Simulation summary

CsK2InCl6 (R3), Ba substituting for K (site 2 of 2), 1 in 6 by PBEsol+D3(BJ) -> net spin magnetisation per cell 1 μ_B, maximum local spin moment 0.265 μ_B
BaBiBrCa(10-11) slab (R-3m), 4.5 Å thick film by r2SCAN+rVV10 -> electron affinity χ 2.54 eV
Cu2NiSr (R3m) by PBEsol -> lowest zone-center optical phonon frequency (negative if imaginary) 65.35 cm^-1
Pd6Pt2V (Fmmm) by PBEsol -> density of states within about 0.4 eV of the Fermi energy 1.043 states/eV per atom
CdMg3Zn2O6 (Cm) by MACE-MPA-0+D3(BJ) (machine-learned potential) -> atomic volume 12.6 A^3/atom
AgAuIn6Ni4 (P2/m), neutral antisite Au on the In sublattice (Au_In) (next to 1 Ag, 1 Au, 3 In and 4 Ni), 36 atoms per supercell by BEEF-vdW -> density of states within about 0.4 eV of the Fermi energy 0.489 states/eV per atom
Pd2Te3 (R-3m), neutral Pd self-interstitial (Pd_i), 35-site supercell, μ_Pd at the Pd-rich limit by PET-OMAD-S (machine-learned potential) -> E_f -0.03 eV
Sr3Cu2Zn2Sb4 (P-3m1), Ga substituting for Zn, 1 in 6 by PBEsol (remark: doubtful) -> net spin magnetisation per cell 0.293 μ_B, maximum local spin moment 0.014 μ_B
CuPS3 (P42/mnm), Te substituting for S (2-fold site), 1 in 24 by r2SCAN -> lattice parameter along the a axis 5.342 Å, c 15.00 Å, mean dopant–neighbour distance over the 2 closest atoms 2.492 Å, change in cell volume per atom 1.490 %
orthorhombic chromium monoboride(100) slab, 4.3 Å thick film by LDA -> calculated E_gap 0.00 eV [experiment: bulk CrB (orthorhombic, Bf type, Cmcm): band gap 0 eV (metallic, no gap)]
CoNbP (Pnma) by SOGGA11 -> density of states within about 0.4 eV of the Fermi energy 0.750 states/eV per atom
Sc2InSe (P63/mmc), (11-20) surface, 5.4 Å film by BEEF-vdW (remark: doubtful: it includes the strain energy of another functional's geometry) -> surface energy σ 0.91 J m-2